Simulation summary

| Formula | Space group | System | Functional | Remark | Result |
|---|---|---|---|---|---|
| (Sr, Ta)-codoped t-Hf₀.₅Zr₀.₅O₂ (P42/nmc) with dopants on 3.12% and 6.25% of cation sites, respectively | - | fully relaxed, single Zr₁₅Hf₁₄Ta₂SrO₆₄ SQS | DFT-HSE06 | not checked against measurements; the tetragonal cell is distorted, and is tetragonal only on average | shortest edge of the pseudocubic cell 5.098 Å; middle edge of the pseudocubic cell 5.100 Å; longest edge of the pseudocubic cell 5.181 Å |
| H-terminated Ge(111) with one H per top-layer Ge atom | - | reaction Ge-H* + Si2Cl6 → Ge-Si(SiCl3)Cl2* + HCl (ligand exchange on a hydrogen-ended surface; SiCl3 = trichlorosilyl), 1.25 nm² surface cell | RPBE//r2SCAN+rVV10 | not checked against measurements | activation barrier (from the adsorbed state) 2.42 eV; transition-state energy (relative to the separated reactants) 2.80 eV; reverse barrier (from the adsorbed products) 1.70 eV; overall barrier (largest rise from any state to a later one, desorption included) 2.80 eV |
| gallium aluminum phosphide (GaAl₃P₄) | P-43m | Ir_Ga center, chemically ordered alloy | DFT-r2SCAN | this charge state isn't settled | distance from the Ir atom to its nearest neighbour, P (charge 0) 2.32 Å; displacement of the Ir atom from the lattice site (charge 0) 0.00 Å |
| shorted metal-ferroelectric-metal structure of Pca2_1 Hf₀.₅Zr₀.₅O₂(001) with N-terminated TiN(111) as top and bottom electrodes | - | 8 cation planes thick, ordered alloy, rock-salt TiN strained to fit the film, abrupt single-domain model, polarization counted from cubic fluorite, with 1/2 H added for each outermost cation at its top interface | PBEsol on r2SCAN+rVV10 geometries | not checked against measurements; an electrode reconstructed; such voltages were far off in lab checks, mostly with the wrong sign | built-in voltage (top electron barrier minus bottom, at zero displacement field) -0.32 V |
| ruthenium | P6₃/mmc | B atom adsorption on the (0001) surface, unreconstructed, B-type step (close-packed, triangular microfacet) of vicinal (01-19), terraces averaging 10.5 Å, steps alternating A and B, B at the step every 8.1 Å along it, bound to 1 Ru at the edge, 1 Ru in the terrace and 2 Ru at the foot of the step | DFT-PBEsol | converged only to about 0.04 eV | change in the work function from the clean surface's 0.07 eV |
| reaction MoH2Cp2* → MoHCp2* + H* on Mo(321) precovered with 10.8 H per nm² | - | surface cell area 1.67 nm² | optB88-vdW//rev-vdW-DF2 | the same calculation in rev-vdW-DF2 missed its lab check on clean surfaces' barriers; an adsorbate's ring lies on the surface, and has nearly left its metal | activation barrier from the adsorbed reactant 0.09 eV |
| amorphous In-Ga-Zn-O (In:Ga:Zn = 1:3:6) | - | In atom (bonded to 5 O; to 6 O without the defect; 3.73 Å from the defect) at an O vacancy (charge 0; the missing O was bonded to 1 Ga and 3 Zn; nearest metals Zn at 1.4 Å, Ga at 1.6 Å, Zn at 2.4 Å, Zn at 2.6 Å and Zn at 3.3 Å) | HSE06 on r2SCAN geometries | such values missed their lab check, which had only other elements; a learned potential made the glass; includes a lasting rearrangement of the glass; the sign means little, as η is near 1 | quadrupole coupling C_Q of ¹¹⁵In -213 MHz |
| gas-phase protolysis Cu(dmap)2 + HN(CH3)2 → Cu(N(CH3)2)(dmap) + Hdmap | - | Hdmap: 1-dimethylamino-2-propanol, dmap: 1-dimethylamino-2-propoxide | ωB97X-D3(BJ) | - | Cu-O distance (reacting bond in the first reactant) 1.88 Å; Cu-O Mayer bond order (reacting bond in the first reactant) 1.17; Hirshfeld charge on the Cu in the first reactant 0.57 e; H-N distance (reacting bond in the second reactant) 1.01 Å; H-N Mayer bond order (reacting bond in the second reactant) 0.98 |
| bare (110) surface of RuO₂ | - | ordered monolayer of the amine C18H39N (R-NH2 → RNH2*, R = octadecyl) | optB88-vdW on rev-vdW-DF2 geometries | not checked against measurements; r2SCAN+rVV10's magnetism here may be an artefact; a small difference, which magnifies errors; at one density or more, without spin, though the layer may be magnetic | reaction energy per added molecule (on going from 2.55 to 3.40 per nm², negative if favourable) -3.5 eV; reaction energy per added molecule (on going from 3.40 to 5.10 per nm², negative if favourable) -2.2 eV |
| C-type yttrium oxide | - | nearest-neighbor Al_Y–V_O pair, net charge +2, at the Y lattice position having 6 O atoms 2.25 to 2.33 Å away | DFT-r2SCAN | such values missed their lab check | initial-state O 1s binding-energy shift from the perfect crystal (one atom 3.9 Å from the defect's centre, the lower in value of 2 sorts there) 0.49 eV; initial-state O 1s binding-energy shift from the perfect crystal (mean over 2 atoms 3.9 Å from the defect's centre, the higher in value of 2 sorts there) 0.74 eV |
| hafnium | P6₃/mmc | F at a vacancy trap site | r2SCAN+rVV10 on rescaled r2SCAN geometries | not checked against measurements | log10 of the vacancies per host atom needed to trap half of the F (100 °C) -10.5; log10 of the vacancies per host atom needed to trap half of the F (400 °C) -6.2; log10 of the vacancies per host atom needed to trap half of the F (800 °C) -4.2 |
| bare Ta(110) | - | reaction NH2* → NH* + H* (ligand's decomposition on a metal; following NH3 → NH2* + H), 1.23 nm² cell | r2SCAN+rVV10 | not checked against measurements | activation barrier 0.15 eV; reverse barrier 1.88 eV |
| ditantalum nitride | P-3m1 | free-standing [10-10] NW (diameter 0.44 nm), 6-atom Ta₄N₂ repeat unit | PBEsol on rescaled r2SCAN geometries | functionals differ widely on its moments | density of states at the Fermi level 1.02 states/(eV atom) |
| monoclinic zirconia | P2₁/c | nearest-neighbor N_O–Nb_Zr pair, charge +1, spin 1/2, on the O site with 3 Zr at a mean 2.09 Å, about C1 symmetry, nucleus: Zr with 6 O at 2.06 to 2.25 Å and 1 N at 2.19 Å, 2.19 Å from the atom with the most spin | r2SCAN on HSE06 geometries | hardly checked against measurements for such a metal; this charge is never the stable one; the isotropic part is numerically unsure by about 3 MHz; the isotropic part lacks core polarization; in a test radical the isotropic part was over 25% off the all-electron value | isotropic ⁹¹Zr hyperfine coupling a 12.2 MHz |
| aqueous [TeOF4]²⁻ | - | square pyramidal, singlet | ωB97M-V/SMD//B3LYP-D4 with no outer waters | - | intrinsic atomic orbital charge on Te 2.13 e; mean intrinsic atomic orbital charge per F ligand -0.74 e; intrinsic atomic orbital charge on the oxo ligand -1.16 e |
| OH/H₂O-terminated AlN(0001) (3:1, one adsorbate on each top Al atom) | - | surface O atom (bonded to H and Al; accepting an H bond from O; level with the adsorbate-free surface's top heavy atom; one of 2 alike) beside reacted Hf(NMe2)4 (turned into C8H26HfN4 (with H2 from the slab, on O)), adsorbed at a surface density of 1.00 × 10¹⁴ per cm² | r2SCAN ΔSCF on r2SCAN+rVV10 geometries | its lab check passed, but had no case like this; the slab has an unscreened polarization field; the surface is metastable, as it has a lower form; the slab's own field lowers the top's lines by roughly 0.55 eV against the substrate's; other products may be lower | core-level O 1s binding energy (from the vacuum level of the adsorbate-free surface, calibrated to one measured line) 535.98 eV |
| gaseous Co(CO)2(NO)(NCMe)⁻ | - | doublet, in loosely held pieces, anion of: (acetonitrile)dicarbonyl(nitrosyl)cobalt | ωB97X-D3(BJ) | - | Hirshfeld charge on the Co atom -0.12 e; Hirshfeld spin population on the Co atom -0.76 |
| charge-compensated Al-doped tetragonal ZrO₂ (P42/nmc) with Al on 12.5% of cation sites and vacancies on 3.12% of O sites | - | epitaxially strained to the (001) plane of the polar phase at +2% biaxial strain, in its own lowest-energy orientation, single Zr₂₈Al₄O₆₂ SQS | r2SCAN+rVV10 | this method missed its lab check; the tetragonal cell is distorted, and is tetragonal only on average | energy relative to the monoclinic film 23.0 meV per formula unit |
| magnesium zinc selenide (MgZn₃Se₄) | P-43m | Pᵢ center, chemically ordered alloy | DFT-HSE06 | the guest may have taken a host atom's site | distance from the P atom to its nearest neighbour, Se (charge +3) 2.27 Å |
| gallium zinc oxide (amorphous, 1 Ga per 1 Zn) | - | O atom (neighbours Ga at 1.82 Å (which has 4 O), Zn at 1.89 Å (3 O), Ga at 1.91 Å (4 O); 2.81 Å from the defect) at an O vacancy (charge 0; the missing O was bonded to 2 Ga and 1 Zn; nearest metals Zn at 1.4 Å, Ga at 1.7 Å, Ga at 3.0 Å, Ga at 3.1 Å and Ga at 3.4 Å) | DFT-r2SCAN | such values missed their lab check; a learned potential made the glass | quadrupole coupling C_Q of ¹⁷O 5.12 MHz; field-gradient asymmetry η 0.02 |
| Si–Cl bond scission by OH⁻(aq) in the Si(SiH₃)₃–Cl cluster representing a halogen-etched Si surface | - | 4 additional explicit water molecules, 1 M etchant, associative mechanism | ωB97M-V/SMD//B3LYP-D4 | this method missed its lab check; rough, as its top isn't a saddle | Gibbs energy barrier at 25 °C (largest rise from the reactants or any minimum reached first) 29.9 kJ/mol; log10 of the Eyring rate per bond in s⁻¹ (25 °C, 1 mol/L of etchant) 7.6; log10 of the second-order Eyring rate constant per bond in L mol⁻¹ s⁻¹ (25 °C, dilute limit) 7.6 |
| otherwise H-covered Si(001)-2×1 | - | band of the twist of SiH2 bonded to Cl and Ge (one mode per cell) at the reacting site after the step SiH2Cl2(g) → SiH2Cl* + Cl* (at neighbouring atoms of two dimers in one row (bare Ge and bare Ge)), 2.4 nm² cell | r2SCAN+rVV10 | not checked against measurements; the product may have lower forms | infrared intensity (per cell, field normal to the surface) 4.9 km/mol |
| alpha-quartz silica | P3₂21 | nearest-neighbor Zr_Si–Fᵢ pair, ground-state structure at each charge state q | DD-r2SCAN | not checked against measurements | lowest principal value of the elastic dipole (positive if it expands the crystal) (charge -1, Fermi level at the valence band top) 4.7 eV; middle principal value of the elastic dipole (positive if it expands the crystal) (charge -1, Fermi level at the valence band top) 8.1 eV; highest principal value of the elastic dipole (positive if it expands the crystal) (charge -1, Fermi level at the valence band top) 17.4 eV |
| indium aluminum phosphide (InAl₃P₄) | P-43m | Si_P center, chemically ordered alloy | DFT-HSE06 | not checked against measurements | highest stable charge 1 e; lowest stable charge -1 e |
| the gas-phase dissociative ionization e⁻ + SbCl3(OMe2) → SbCl2(OMe2) + Cl⁺ + 2 e⁻ | - | - | PBE0-D3(BJ)//ωB97X-D3(BJ) | not checked against measurements | thermochemical threshold energy at 0 K 16.38 eV |
| Ir | Fm-3m | adsorbed atomic C on the (111) surface, unreconstructed, with the B step (close-packed, with a triangular microfacet), on the vicinal (332) surface with terraces 12.5 Å wide, one C per 8.1 Å of step, with C at the step, bonded to 1 Ir of the step's edge, 1 Ir of the terrace and 2 Ir of the step's foot | DFT-PBEsol | converged only to about 0.04 eV | change in the work function from the clean surface's 0.06 eV |
| V_O near the interface of m-ZrO₂ (001) over amorphous SiO₂ | - | depth 1.8 Å into m-ZrO₂ measured from interface 2, 3 Zr neighbours | DFT-HSE06 | one site in one model; one charge is only metastable; this method missed its lab check | transition level above valence band of amorphous SiO2 (-1/-2) 5.94 eV; transition level below conduction band of amorphous SiO2 (-1/-2) 1.54 eV |
| orthorhombic Hf0.5Zr0.5O2 between TiN(111) electrodes | - | Ti atom (bonded to 4 N at 2.07 to 2.15 Å and 1 O at 2.14 Å; bonded to the added N; in the electrode's outer plane that the polarization points towards) at interstitial N (1.4 Å outside the electrode's outer plane that the polarization points towards) in a stack | r2SCAN ΔSCF | atoms' shifts narrowly missed their lab check; one small model of the interface; the stack's own moments are left out | core-level Ti 2p3/2 binding energy (from the Fermi level, calibrated to one measured line) 454.79 eV; core-level Ti 2p binding-energy shift (relative to the mean line inside the electrode without the defect) -0.32 eV |
| hexagonal 2H-MoSe₂ (P63/mmc) with Se sites 2.08% occupied by O (6.7×10²⁰ dopants/cm³) | - | charge-neutral periodic doped supercell of the layered bulk, at the pristine r2SCAN+rVV10 lattice parameters | r2SCAN+rVV10 | not checked against measurements | mean linear lattice strain if the cell were freed -0.196 %; lattice strain along c if the cell were freed 0.182 %; lattice strain perpendicular to c if the cell were freed -0.385 %; linear lattice strain per dopant density -2.91 Å³; calculated change in the band gap from the dopants' lattice strain alone 0.016 eV |
| tungsten mononitride | Pm-3m | B diffusing interstitially | r2SCAN+rVV10 + harmonic transition-state theory on rescaled r2SCAN geometries and vibrations | not checked against measurements; a lower path may have been missed | log10 of the diffusivity in m²/s (100 °C) -80.0; log10 of the diffusivity in m²/s (400 °C) -46.5; log10 of the diffusivity in m²/s (800 °C) -30.9; activation energy of diffusion (Arrhenius slope at 400 °C) 5.57 eV; log10 of the diffusion prefactor D0 in m²/s (400 °C) -4.8 |
| Al₂SiO₅ on (0001) GaN | - | added S atom (bonded to 3 Ga at 2.23 to 2.26 Å; 0.6 Å into the GaN from the interface at the N face (000-1) of GaN) at an N dangling bond (backed by three Ga) with S in place of the N (charge +1; spin moment 1 μB; 0.6 Å into the GaN from the interface at the N face (000-1) of GaN) in a stack | PBEsol ΔSCF on HSE06 geometries | atoms' shifts narrowly missed their lab check; one small model of the interface; the mean of any spin-split line; its carriers may lie in a trap of the stack's own | core-level S 2p3/2 binding energy (from the valence band maximum of GaN, calibrated to one measured line) 161.22 eV |
| alpha-alumina | - | nearest-neighbor Ge_Al–Hf_Al pair, ground-state structure at each charge state q | DFT-HSE06 | not checked against measurements | relaxation volume (charge 0) 19.8 Å³; slope of the formation energy with tensile biaxial strain in the (001) plane (charge 0) -551 meV/%; slope of the formation energy with tensile strain under uniaxial stress along [100] (charge 0) -193 meV/% |